Simulation summary

Within r2SCAN+D4, Li3MoCl6 in R3m is found to have a ΔE$_f$ of -1.71 eV per atom.
Within r2SCAN+U+rVV10, AgCoNI$_3$ in P-31m is found to have a ΔE$_f$ of -0.12 eV per atom.
Within r2SCAN+U+rVV10, spinel manganous ferrite in Fd-3m is found to have a ΔE$_f$ of -1.83 eV per atom. In experiments on it, the formation enthalpy is -1226 kJ/mol (cubic, 298 K).
FeCr2O7 in P1 was studied in r2SCAN+U, where its ΔE$_f$ equals -1.62 eV per atom.
Within r2SCAN+U, Cd$_3$CoO$_5$ in P4/nmm is found to have a ΔE$_f$ of -1.11 eV per atom.
Within r2SCAN+rVV10, TaNbTe in P4/nmm is found to have a ΔE$_f$ of -0.27 eV per atom.
Within r2SCAN+rVV10, KSi$_3$AsS$_5$ in P1 is found to have a ΔE$_f$ of -0.77 eV per atom.
Within DFT-r2SCAN, VNiB in Pnma is found to have a ΔE$_f$ of -0.58 eV per atom.